Calculated properties

## Mg2In [P-62m]
r2SCAN results
vF,rms: 0.99 ×10⁶ m/s
density of states at the Fermi level for both spins: 0.33 per eV per atom
Eliashberg coupling constant λ: 0.41
electron–phonon transport coupling constant λtr: 0.42
λtr-weighted median phonon energy: 8.6 meV
median phonon energy weighted by contribution to the resistivity at 77 K: 7.5 meV

## CdGa4Sb4Se [R3m], holes
HSE06 with spin–orbit coupling results
Seebeck coefficient at 600 K and a carrier concentration of 1e+18 cm⁻³: 408 μV/K
Seebeck coefficient at 600 K and a carrier concentration of 1e+19 cm⁻³: 220 μV/K
Seebeck coefficient at 600 K and a carrier concentration of 1e+20 cm⁻³: 95 μV/K

## SnHf3Sr4O12 [P-1, no. 2], temperature: 300 K
r2SCAN results
κL,a: 4.2 W/m-K
phonon thermal conductivity along b: 4.3 W/m-K
lattice thermal conductivity κl in the c direction: 4.2 W/m-K

## RbSr4B3O9 [Ama2, no. 40], holes
r2SCAN with spin–orbit coupling results
remark: The holes are so heavy that they may hop rather than move in bands, which the calculation assumes
Seebeck coefficient at 600 K and a carrier concentration of 1e+18 cm⁻³: 754 μV/K
Seebeck coefficient at 600 K and a carrier concentration of 1e+19 cm⁻³: 556 μV/K
Seebeck coefficient at 600 K and a carrier concentration of 1e+20 cm⁻³: 357 μV/K
Seebeck coefficient at 600 K and a carrier concentration of 1e+21 cm⁻³: 154 μV/K

## Ba4Fe2S4I5 [I4/m]
r2SCAN+rVV10 results
remark: without LO-TO splitting
highest phonon wavenumber at q = 0 (without LO–TO splitting): 399 cm-1

## CeLi8O6 [R-3, no. 148]
r2SCAN results
valence-band Fröhlich constant: 5.27
polaron binding energy Ep (holes): 423 meV
averaged LO-phonon energy ELO: 74 meV

## SnZnAg2TeS3 [Cm, no. 8]
r2SCAN+rVV10 and r2SCAN results
maximum squared thickness-shear coupling factor: 1.9 %
highest transverse thin-film piezoelectric coefficient e31,f: 0.30 C m⁻²
largest piezoelectric energy harvesting (PEH) figure of merit: 1.0 GPa

## ramsdellite TiO2 [Pnma], holes
r2SCAN with spin–orbit coupling results
Seebeck coefficient at 300 K and a carrier concentration of 1e+18 cm⁻³: 628 μV/K
Seebeck coefficient at 300 K and a carrier concentration of 1e+19 cm⁻³: 430 μV/K
Seebeck coefficient at 300 K and a carrier concentration of 1e+20 cm⁻³: 237 μV/K
Seebeck coefficient at 300 K and a carrier concentration of 1e+21 cm⁻³: 92 μV/K

## Ga6Sr5O14 [P2_1/c, no. 14], n-type carriers
HSE06 with spin–orbit coupling results
Seebeck coefficient at 300 K and a carrier concentration of 1e+18 cm⁻³: -365 μV/K
Seebeck coefficient at 300 K and a carrier concentration of 1e+19 cm⁻³: -179 μV/K
Seebeck coefficient at 300 K and a carrier concentration of 1e+20 cm⁻³: -52 μV/K

## YKGeS4 [P2_1, no. 4], temperature: 300 K
r2SCAN+rVV10 results
cubic anharmonic force as a percentage of the harmonic force at classical thermal displacements: 18
percentage of the inverse lifetime of heat-carrying phonons due to four-phonon collisions: 12
percent of lattice heat conduction due to interband phonon tunneling: 13

## Ga2Cu2SeS3 [C2, no. 5]
r2SCAN results
rms displacement of Se along the a axis at 298 K: 0.093 angstrom
square root of the b-axis mean-square displacement of Se at 298 K: 0.086 angstrom
rms displacement of Se along c at 298 K: 0.090 angstrom
rms displacement of S along the a axis at 298 K: 0.089 angstrom
square root of the b-axis mean-square displacement of S at 298 K: 0.089 angstrom
rms displacement of S along c at 298 K: 0.089 angstrom

## Cr4GaAgS8 [F-43m, no. 216]
r2SCAN results
Ag-projected ⟨ωph⟩: 100 cm-1
Ga-projected ⟨ωph⟩: 172 cm-1
Cr-projected ⟨ωph⟩: 233 cm-1
S-projected ⟨ωph⟩: 276 cm-1

## GaCdSbTe [R3m, no. 160], holes
r2SCAN with spin–orbit coupling results
remark: The undoped crystal's own electrons and holes change the coefficient by 10 μV/K or more up to 10¹⁸ per cm³ at 300 K, up to 10¹⁹ at 600 K and up to 10¹⁹ at 900 K, and the second set's often at heavier doping and lower temperature too. Those values, of which some even have their sign reversed, hang on the gap, and on giving electrons and holes the same relaxation time. r2SCAN usually makes a gap too narrow. HSE06 gives these bands a gap of 0.41 eV
Seebeck coefficient at 600 K and a carrier concentration of 1e+18 cm⁻³: -35 μV/K
Seebeck coefficient at 600 K and a carrier concentration of 1e+19 cm⁻³: 249 μV/K
Seebeck coefficient at 600 K and a carrier concentration of 1e+20 cm⁻³: 145 μV/K
Seebeck coefficient at 600 K and a carrier concentration of 1e+21 cm⁻³: 51 μV/K

## Al5AgSe8 [P-42m, no. 111], n-type carriers
r2SCAN with spin–orbit coupling results
Seebeck coefficient at 300 K and a carrier concentration of 1e+18 cm⁻³: -345 μV/K
Seebeck coefficient at 300 K and a carrier concentration of 1e+19 cm⁻³: -186 μV/K
Seebeck coefficient at 300 K and a carrier concentration of 1e+20 cm⁻³: -98 μV/K
Seebeck coefficient at 300 K and a carrier concentration of 1e+21 cm⁻³: -41 μV/K

## manganese orthotitanate (Mn2TiO4) [P4_322, no. 95]
r2SCAN+U and HSE06 results
electronic part of the relative permittivity (εel): 4.57
ionic contribution to the dielectric constant: 14.5
index of refraction: 2.14
birefringence: 0.007
reflectivity below the band gap: 0.132
electronic polarizability: 10.6 Å³ per formula unit

## Ba3Al3P5 [R-3c]
r2SCAN with spin–orbit coupling results
undoped conductivity σ divided by scattering time τ at 900 K: 0.00013 ×10¹⁸ per Ω m s

## Ga4BaSb2O12 [I4/m, no. 87]
r2SCAN results
wavenumber of the most intense infrared band: 415 cm-1
IR intensity of the most intense mode: 1932 km/mol
total IR intensity: 12842 km/mol
max. polar LO freq.: 786 cm-1

## NaH2PO4·2H2O [P2_12_12_1, no. 19]
HSE06 results
electronic part of the relative permittivity (εel): 2.12
index of refraction: 1.46
birefringence: 0.046
reflectivity below the band gap: 0.034
electronic polarizability: 8.58 Å³ per formula unit
expt.: refractive index = 1.4629 (single value)

## Zn3CdS4 [P-43m, no. 215]
r2SCAN results
remark: signs depend on the cell's orientation
linear electrooptic coefficient r41 (ionic term): -0.68 pm/V

## HfMnO4 [P2/c, no. 13]
r2SCAN+U results
Mn-projected ⟨ωph⟩: 349 cm-1
Hf-projected ⟨ωph⟩: 147 cm-1
O-projected ⟨ωph⟩: 476 cm-1

## Al2Ba3S6 [C2/c, no. 15], holes
HSE06 with spin–orbit coupling results
Seebeck coefficient at 300 K and a carrier concentration of 1e+18 cm⁻³: 552 μV/K
Seebeck coefficient at 300 K and a carrier concentration of 1e+19 cm⁻³: 356 μV/K
Seebeck coefficient at 300 K and a carrier concentration of 1e+20 cm⁻³: 175 μV/K
Seebeck coefficient at 300 K and a carrier concentration of 1e+21 cm⁻³: 50 μV/K

## TiMn3Se6 [R3, no. 146], temperature: 300 K
r2SCAN results
phonon frequency at 50% of cumulative κ_lat (grain size 100 nm): 50 cm-1
phonon frequency at 90% of cumulative κ_lat (grain size 100 nm): 105 cm-1

## CsGdZnTe3 [Cmcm], at 300 K
r2SCAN+rVV10 results
median mean free path Λ of thermal energy carriers: 14 nm
median heat-carrier speed: 1.3 km/s
median τph (heat carriers): 11 ps

## Mn3O5B [Pbam, no. 55]
r2SCAN+U results
B–O nearest-neighbor distance: 1.38 angstrom
Mn–O nearest-neighbor distance: 1.96 angstrom

## AlCaLiN2 [P2_1/c, no. 14], temperature: 600 K
r2SCAN results
median mean free path Λ of thermal energy carriers: 21 nm
median heat-carrier speed: 5.4 km/s
median τph (heat carriers): 3.7 ps

## CaNiGe2 [Cmcm]
r2SCAN results
rms displacement of Ge along the a axis at 298 K: 0.102 angstrom
square root of the b-axis mean-square displacement of Ge at 298 K: 0.083 angstrom
rms displacement of Ge along c at 298 K: 0.081 angstrom

## Cu2O [Pn-3m], at 300 K
r2SCAN results
median mean free path Λ of thermal energy carriers: 6.2 nm
median heat-carrier speed: 2.7 km/s
median τph (heat carriers): 2.7 ps

## TaGe [P2_13, no. 198]
r2SCAN results
median phonon energy weighted by contribution to the resistivity at 77 K: 14 meV

## ZnP3 [Pmmn, no. 59], temperature: 600 K
r2SCAN results
median mean free path Λ of thermal energy carriers: 39 nm
median heat-carrier speed: 3.4 km/s
median τph (heat carriers): 11 ps

## Ag2BaGeSe2S2 [C2, no. 5]
r2SCAN+rVV10 results
cell volume per atom: 25 A^3/atom

## BeZnTe2 [I-42d, no. 122], holes
HSE06 with spin–orbit coupling results
Seebeck coefficient at 300 K and a carrier concentration of 1e+18 cm⁻³: 445 μV/K
Seebeck coefficient at 300 K and a carrier concentration of 1e+19 cm⁻³: 252 μV/K
Seebeck coefficient at 300 K and a carrier concentration of 1e+20 cm⁻³: 93 μV/K
Seebeck coefficient at 300 K and a carrier concentration of 1e+21 cm⁻³: 28 μV/K

## NdCsTe2 [R-3m, no. 166]
HSE06 results
intrinsic Seebeck coefficient along the a axis at 900 K: -91 μV/K
thermoelectric power of the undoped crystal parallel to the c axis at 900 K: -881 μV/K